First-principles data

When Y₂Ag₃ZnAl₄ intermetallic (P4̄m2) is calculated with r2SCAN, the interband ε2 at 0.5 eV is 47, the interband ε2 at 0.75 eV is 32, the interband ε2 at 1 eV is 25, the interband ε2 at 1.25 eV is 21, the interband ε2 at 1.5 eV is 14 and the interband ε2 at 2 eV is 9.4. We ran r2SCAN on HfZr₂TiO (hafnium zirconium titanium oxide) (P4/mmm) and found that its DOS at EF is 0.94 per eV per atom.